Calculated properties

LAK predicts that triclinic ordered Mg0.75Zn0.25Cl2 (P1) (remark: doubtful: it includes the strain energy of another functional's geometry) has a mixing enthalpy with respect to Pna21 ZnCl2 and Pna21 MgCl2 of 0.571 meV/atom.